Calculated properties

Crystal; Space group; System; Theory; Remark; Formation energy [eV]
TaCo2LaBa2O8; P4/mmm; neutral V_O center (next to 2 Co), 28-site supercell, all Δμ = 0 relative to the elemental phases; HSE06; doubtful: it includes the strain energy of another functional's geometry; 4.78